crystal & space group & theory & result \\
\hline
InGe2Te3 & Immm & r²SCAN+rVV10 & nearest-neighbour bond length d(Ge–Te) 2.95 Å; nearest-neighbour bond length d(In–Te) 2.99 Å \\
Na2LaNdSe4 & P2/m & r²SCAN+rVV10 & nearest-neighbour bond length d(Nd–Se) 2.96 Å; nearest-neighbour bond length d(La–Se) 3.00 Å; nearest-neighbour bond length d(Na–Se) 3.03 Å \\
Rh4Ir5 & Immm & DFT (r2SCAN) & Ir–Ir nearest-neighbor distance 2.69 Å; nearest-neighbour bond length d(Rh–Ir) 2.69 Å \\
Rb3K3Te4Se2 & P-62m & r²SCAN+rVV10 & Se–Se nearest-neighbor distance 2.40 Å; Te–Te nearest-neighbor distance 2.82 Å; nearest-neighbour bond length d(K–Se) 3.38 Å; nearest-neighbour bond length d(Rb–Se) 3.46 Å \\
BaSr3Cu & Pm-3m & DFT (r2SCAN) & nearest-neighbour bond length d(Sr–Cu) 3.11 Å; nearest-neighbour bond length d(Ba–Sr) 4.39 Å \\
TaIrGa & P-62m & DFT (r2SCAN) & nearest-neighbour bond length d(Ir–Ga) 2.62 Å; nearest-neighbour bond length d(Ta–Ir) 2.72 Å \\
Y2Ni15Ga2 & R-3m & DFT (r2SCAN) & Ni–Ni nearest-neighbor distance 2.38 Å; nearest-neighbour bond length d(Ni–Ga) 2.51 Å; nearest-neighbour bond length d(Y–Ni) 2.92 Å \\
C6H10N8O5 & P-1 & r²SCAN+rVV10 & nearest-neighbour bond length d(H–O) 0.98 Å; nearest-neighbour bond length d(H–N) 1.01 Å; nearest-neighbour bond length d(C–O) 1.24 Å; nearest-neighbour bond length d(C–N) 1.30 Å \\
Na4FeCl6F & F-43m & r²SCAN+U+rVV10 & nearest-neighbour bond length d(Na–F) 2.13 Å; nearest-neighbour bond length d(Fe–Cl) 2.41 Å \\
Na2ZnNiF6 & P21/c & r²SCAN+U & nearest-neighbour bond length d(Ni–F) 2.01 Å; nearest-neighbour bond length d(Zn–F) 2.02 Å; nearest-neighbour bond length d(Na–F) 2.26 Å \\
KTaS4 & C2/c & r²SCAN+rVV10 & S–S nearest-neighbor distance 2.08 Å; nearest-neighbour bond length d(Ta–S) 2.41 Å; nearest-neighbour bond length d(K–S) 3.17 Å \\
MgAg5Al2 & I4/mmm & DFT (r2SCAN) & Ag–Ag nearest-neighbor distance 2.79 Å; nearest-neighbour bond length d(Ag–Al) 2.79 Å; nearest-neighbour bond length d(Mg–Ag) 2.79 Å \\
VCr2Pt9 & P4/mmm & DFT (r2SCAN) & nearest-neighbour bond length d(Cr–Pt) 2.73 Å; Pt–Pt nearest-neighbor distance 2.73 Å; nearest-neighbour bond length d(V–Pt) 2.73 Å \\
YRuSn3 & I4mm & DFT (r2SCAN) & nearest-neighbour bond length d(Ru–Sn) 2.49 Å; nearest-neighbour bond length d(Y–Sn) 3.38 Å \\
Sr2CuNpO6 & C2/m & r²SCAN+U & nearest-neighbour bond length d(Cu–O) 1.97 Å; nearest-neighbour bond length d(Np–O) 1.98 Å; nearest-neighbour bond length d(Sr–O) 2.49 Å \\
MgPd2Ga2 & C2/c & DFT (r2SCAN) & nearest-neighbour bond length d(Pd–Ga) 2.54 Å; nearest-neighbour bond length d(Mg–Pd) 2.66 Å \\